one-shot HSE06 on r2SCAN+rVV10 orbitals and geometries run on nonpolar o-phase (Pbcn) Hf0.5Zr0.5O2 (111) film with 5 layers of metal ions and vacuum on both sides, indexed with a = 4.9 Å, b = 5.7 Å, c = 5.2 Å, alternating Hf/Zr layers, coverage of 1 HF per 48 Å² surface cell on each side (remark: not checked against measurements; it may have no barrier to the lower form; sensitive to the arrangement of H; only metastable; the k-mesh can miss a band edge) finished: ionisation potential referenced to the higher of the two faces' vacuum levels = 8.43 eV, lower of the two faces' vacuum levels minus the valence band edge energy = 8.33 eV, EA (higher-vacuum-level surface) = 2.40 eV, electron affinity (EA) on the lower-vacuum-level side = 2.30 eV, calculated bandgap energy (counting any surface states) = 6.03 eV
one-shot HSE06 on r2SCAN+rVV10 orbitals and geometries run on free-standing (011) slab of polar orthorhombic (Pca21) HfO2 with 8 cation layers, P along [001], double-sided H2O adsorption (4 per face) with 1 H⁺ removed at P+ and re-adsorbed at P−, all per 37 Å² cell (remark: not checked against measurements; some molecules are loosely bound and turn easily; sensitive to the arrangement of H; the k-mesh can miss a band edge) finished: VBM depth below the vacuum level of the negative polar face = 7.01 eV, E_vac − E_CBM at the positive polar face = 1.79 eV, electron affinity (negative polarization face) = 0.99 eV
r2SCAN+rVV10 run on a free-standing (100) film of 6 cation layers cut from polar orthorhombic (Pca21) Hf0.5Zr0.5O2, polar axis c, Hf and Zr in alternate planes, 1×2 cell, bare, doped with 1 Be for Hf and 1 O vacancy per 51 Å² cell, dopants in the second cation layer at the face with the lower vacuum level before doping (remark: not checked against measurements; the doped film is only metastable; the k-mesh can miss a band edge) finished: surface ionization energy, face with the higher undoped-film vacuum level = 7.59 eV, vacuum level minus VBM at the face whose vacuum level was lower before doping = 7.65 eV, χ, face with the higher vacuum level pre-doping = 3.50 eV, EA of the face with the lower vacuum level before doping = 3.57 eV, calculated bandgap energy (counting any surface states) = 4.09 eV
r2SCAN+rVV10 run on slab model of the cubic ZrO2 (111) surface (Fm-3m, free-standing, 5 cation layers), HF coverage of 1 per 45 Å² on each side (remark: not checked against measurements; the film left that phase as it relaxed, and what it became depends on the search; sensitive to the arrangement of H; the k-mesh can miss a band edge) finished: ionization energy averaged over both surfaces = 7.52 eV, electron affinity averaged over both surfaces = 2.95 eV, calculated bandgap energy (counting any surface states) = 4.58 eV
one-shot HSE06 on r2SCAN+rVV10 orbitals and geometries run on a free-standing (101) film of 6 cation layers cut from anatase (I41/amd) TiO2, 2×1 cell, bare, doped with 1 Mg for Ti and 1 O vacancy per 39 Å² cell, dopants in the middle layers (remark: not checked against measurements; the k-mesh can miss a band edge) finished: ionisation potential referenced to the higher of the two faces' vacuum levels = 8.48 eV, lower of the two faces' vacuum levels minus the valence band edge energy = 8.41 eV
r2SCAN+rVV10 run on a free-standing (111) film of 6 cation layers cut from polar orthorhombic (Pca21) HfO2, polar axis c, with 1 × (OH⁻ added on the positive face and H⁺ added on the negative face), doped with 1 Al for Hf and 1 interstitial H per 45 Å² cell, dopants in the outermost cation layer at the polarization's positive face (remark: not checked against measurements; sensitive to the arrangement of H; the k-mesh can miss a band edge) finished: ionization potential of the positively poled surface = 6.88 eV, VBM depth below the vacuum level of the negative polar face = 6.18 eV, E_vac − E_CBM at the positive polar face = 2.27 eV, electron affinity (negative polarization face) = 1.57 eV, calculated bandgap energy (counting any surface states) = 4.62 eV
one-shot HSE06 on r2SCAN+rVV10 orbitals and geometries run on free-standing La2O3 (0001) thin film of 8 cation layers (hexagonal, P-3m1), clean slab, indexed to a 3.9 × 3.9 × 6.1 Å bulk cell (remark: this method missed its lab check; the k-mesh can miss a band edge) finished: ionisation energy from the bulk band edge (mean of both faces) = 6.40 eV
one-shot HSE06 on r2SCAN+rVV10 orbitals and geometries run on a free-standing (100) film of 6 cation layers cut from polar orthorhombic (Pca21) ZrO2, polar axis c, 1×2 cell, bare, doped with 2 Ga for Zr and 1 O vacancy per 51 Å² cell, dopants in the middle layers (remark: not checked against measurements; the doped film is only metastable; the k-mesh can miss a band edge) finished: ionisation potential referenced to the higher of the two faces' vacuum levels = 8.36 eV, lower of the two faces' vacuum levels minus the valence band edge energy = 7.69 eV, EA (higher-vacuum-level surface) = 3.87 eV, electron affinity (EA) on the lower-vacuum-level side = 3.19 eV, calculated bandgap energy (counting any surface states) = 4.50 eV